Computed values

Ag2AlSe4Tl in I-4; r²SCAN+rVV10; minimum aluminum–selenium bond distance d_min 2.39 Å; minimum silver–selenium bond distance d_min 2.62 Å; minimum thallium–selenium bond distance d_min 2.68 Å
InOY3 in I4/mmm; r²SCAN; 4d-projected electron count per Y site in the occupied bands 1.9; mean energy of the filled yttrium 4d states measured from the Fermi level -2.11 eV; 5s-projected electron count per In site in the occupied bands 1.2; mean energy of the filled indium 5s states measured from the Fermi level -5.68 eV; 5p-projected electron count per In site in the occupied bands 2.6; mean energy of the filled indium 5p states measured from the Fermi level -1.64 eV
Au4CaMgSn2 in R-3m; r²SCAN; enthalpy of formation -0.46 eV/atom
CoMg6O8 in Fm-3m; r²SCAN+U; avg. spin mag. moment per Co (own + induced) 1 μB
AgCu3 in I4/mmm; r²SCAN; unscreened Drude plasma energy 9.00 eV; minimum Drude plasma frequency over polarization directions 8.92 eV; ħω of the lowest plasmon 8.98 eV; LSPR quality factor −ε′/ε″ (λ = 633 nm) 1.7; total solar absorptance of an opaque surface 18 %; daylight transmittance of a 10 nm film 44 %
Cu5La4Ni2 in P2/m; r²SCAN; color coordinate L* 80; colour parameter a* 0.00; b* value 5; colour coordinate C* (CIELAB) 5
Ti5C4O in C2/m; r²SCAN; elastic stiffness C11 509 GPa; elastic stiffness C12 126 GPa; elastic stiffness C13 131 GPa; elastic stiffness C22 525 GPa; elastic stiffness C23 125 GPa; elastic stiffness C33 501 GPa
NiO6RuSb in P-31c; r²SCAN+U shifted to the HSE06 gap; theoretical E_onset − Eg 0.15 eV; direct absorption onset at α = 10 μm⁻¹ 2.60 eV; linear absorption coefficient (direct transitions, 589 nm) 0.00 per μm; ideal PCE at 0.5 μm absorber thickness (direct transitions only) 15.2 %